We ran hybrid DFT (HSE06) on the (110) face of Co3GaAl2 (space group P4/mmm, #123) (4.0 Å film) and found that its calculated E_gap is 0.00 eV.
We ran DFT (r2SCAN) on a neutral Al-on-Hf antisite defect (Al_Hf) in HfAlC2 (space group P4/mmm, #123) (32-atom cell) and found that its average displacement of first-nearest-neighbor atoms away from the defect site is -0.020 Å and its maximum change in position of a host atom is 0.065 Å.